Within DFT (PBEsol), Hf₂TiMoN₄ (P2/m, #10) is found to have a density of states within about 0.2 eV of the Fermi level of 0.322 states/eV per atom, a shear modulus (Hill average) of 174.4 GPa, a Young's modulus (Hill average) of 437.4 GPa, a Poisson's ratio (Hill average) of 0.254, a longitudinal speed of sound in a polycrystal of 6.937 km/s and a transverse speed of sound in a polycrystal of 3.982 km/s. Within DFT (r2SCAN), Sn₃Ge₄C (P3m1, #156) (at p = 1.5 GPa) is found to have a lattice constant a of 4.018 Å, a lattice constant c of 13.44 Å, a density of 5.820 g/cm³, a mean distance to the nearest neighbour of 2.373 Å, a shortest distance from C to its first shell of neighbours of 2.006 Å and a longest distance from C to its first shell of neighbours of 2.006 Å. SrCo₂Ge₂ (I4/mmm, #139) was studied in hybrid DFT (HSE06), where its calculated band gap equals 0.0 eV. Within rVV10, Sr₂AsPS₆ (R3, #146) is found to have a formation energy of -1.1 eV per atom. Within HSE03, 2H-MoTe2 (P63/mmc) (at 3 GPa) is found to have a calculated band gap of 0.8 eV. Measurements on MoTe2 (P63/mmc) at ambient pressure find a band gap of 1.0 eV (indirect, bulk). YNaSe₂ (P3̄m1, #164) was studied in r²SCANh, where its calculated band gap equals 2.8 eV. Within DFT (r2SCAN), Li2Be2PAs (P4mm) is found to have a lattice constant a of 3.673 Å, a lattice constant c of 6.095 Å, a density of 2.782 g/cm³ and a mean distance to the nearest neighbour of 2.374 Å. Within PET-OMAD-S (machine-learned potential), RbNbS3 (Amm2) is found to have a shear modulus (Hill average) of 19.06 GPa, a Young's modulus (Hill average) of 49.89 GPa, a Poisson's ratio (Hill average) of 0.309, a longitudinal speed of sound in a polycrystal of 4.215 km/s, a transverse speed of sound in a polycrystal of 2.217 km/s and an elastic Debye temperature of 257.6 K.